r²SCAN with HSE06's shift predicts that amorphous La44Al33Zr16Hf7 oxide (remark: a learned potential made the glass) has a computed optical band gap (Tauc) of 5.45 eV and an index of refraction at 633 nm of 1.978. r²SCAN with HSE06's shift gives amorphous Hf72Ba18Al10 oxide (remark: a learned potential made the glass) a computed optical band gap (Tauc) of 5.64 eV and an index of refraction at 633 nm of 1.974. r²SCAN with HSE06's shift gives non-crystalline 57SiO2-26.6Al2O3-16.5HfO2 (mol%) (remark: a learned potential made the glass) a computed optical band gap (Tauc) of 6.33 eV and an index of refraction at 633 nm of 1.628. r²SCAN with HSE06's shift predicts that non-crystalline Si0.7Ba0.2Y0.1O1.361N0.259 (remark: a learned potential made the glass) has a computed optical band gap (Tauc) of 5.58 eV and an index of refraction at 633 nm of 1.688. r²SCAN with HSE06's shift gives amorphous Al63Zr37 oxynitride with 41% N (remark: a learned potential made the glass) a computed optical band gap (Tauc) of 3.64 eV and an index of refraction at 633 nm of 2.149. r²SCAN with HSE06's shift gives amorphous Lu48Zr45Ta7 oxide (remark: a learned potential made the glass) a computed optical band gap (Tauc) of 5.24 eV and an index of refraction at 633 nm of 2.068. r²SCAN with HSE06's shift predicts that amorphous Si43Al37Ca20 oxide (remark: a learned potential made the glass) has a computed optical band gap (Tauc) of 6.41 eV and an index of refraction at 633 nm of 1.593. r²SCAN with HSE06's shift predicts that non-crystalline Hf0.77Al0.15Zr0.08O1.353N0.382 (remark: a learned potential made the glass) has a computed optical band gap (Tauc) of 3.94 eV and an index of refraction at 633 nm of 2.214. r²SCAN with HSE06's shift predicts that non-crystalline 59Ta2O5-41La2O3 (mol%) (remark: a learned potential made the glass) has a computed optical band gap (Tauc) of 4.93 eV and an index of refraction at 633 nm of 2.060. r²SCAN with HSE06's shift predicts that non-crystalline 42.9In2O3-40GeO2-17.1WO3 (mol%) (remark: a learned potential made the glass) has a computed optical band gap (Tauc) of 3.23 eV and an index of refraction at 633 nm of 1.981. r²SCAN with HSE06's shift gives amorphous La47Hf30Al23 oxynitride with 50% N (remark: a learned potential made the glass) a computed optical band gap (Tauc) of 3.24 eV and an index of refraction at 633 nm of 2.306. r²SCAN with HSE06's shift gives non-crystalline Ge26Se39S35 (remark: a learned potential made the glass; this method failed a lab check: Tauc gap, between like materials) a computed optical band gap (Tauc) of 2.08 eV.